Computed values

Crystal & Space group & Case & Method & Remark & Result & experiment \\
\hline
ordered Ta0.5Nb0.5P & P-6m2 & - & r2SCAN & without LO-TO splitting & highest phonon wavenumber at q = 0 (without LO–TO splitting) 398 cm⁻¹ & - \\
rock salt CsF & - & ε_biax = +1% in the (001) plane & GW (G0W0 from PBE) & - & calculated bandgap 8.24 eV & unstrained CsF (Fm-3m): band gap = 10.0 eV \\
In3Sc2YN6 & Cm & - & PBE & doubtful: it includes the strain energy of another functional's geometry & enthalpy of formation -0.90 eV atom⁻¹ & - \\
Zn2SeTe & Pmc21 & - & Stillinger-Weber (force field) & - & atomic volume 25.6 Å³ per atom & - \\